DFT results

Formula	Symmetry	Theory	Remark	Highest zone-center phonon frequency [cm⁻¹]
Tl2PbSnICl5	Pmmm	PET-MAD-S 1.6+D3(BJ) (machine-learned potential)	without LO-TO splitting	274